Crystal, Space group, System, Functional, Result
Ta8BiS15, R3m, -, rev-vdW-DF2, N(E) within ~0.4 eV of E_F 0.483 states/eV per atom
anatase TiO2, -, "Au on the Ti site, 1 in 10", r2SCAN, cell spin magnetic moment 1 μB; largest on-site spin moment 0.396 μB